First-principles data

## ordered Mg₂Sn₀.₅Ge₀.₅ (#166)
DFT (r2SCAN) results
electron effective mass m*: 0.28 m0

## K₂Li₂SnTe₄ (potassium lithium tin telluride) (#42)
r2SCAN+rVV10 results
electron effective mass m*: 0.50 m0